Computed values

Ba2TiO4 (space group Fmm2) was studied in the RPA on formation and cohesion (on PBEsol's orbitals), where its RPA atomization energy per atom equals 5.72 eV per atom.